harmonic transition-state theory on RPBE//rev-vdW-DF2 gives dissociation of adsorbed HCO into CO* and H* on Si-terminated TaSi2(10-12) (remark: the surface itself rearranges) a log10 of the forward rate constant in s⁻¹ at 200 °C of 6.1, a log10 of the forward rate constant in s⁻¹ at 300 °C of 7.4, a log10 of the forward rate constant in s⁻¹ at 400 °C of 8.4 and a log10 of the reverse rate constant in s⁻¹ at 300 °C, per site at unit coverages of 1.2.
harmonic transition-state theory on optB88-vdW//rev-vdW-DF2 gives the surface reaction Ta(CH3)3Cl(a) → Ta(CH3)3(a) + Cl(a) on the N termination of ε-TaN(10-11) (remark: the same calculation in rev-vdW-DF2 missed its lab check on barriers) a log10 of the forward rate constant in s⁻¹ at 200 °C of 10.5, a log10 of the forward rate constant in s⁻¹ at 300 °C of 10.8, a log10 of the forward rate constant in s⁻¹ at 400 °C of 11.0 and a log10 of the reverse rate constant in s⁻¹ at 300 °C, per site at unit coverages of 5.5.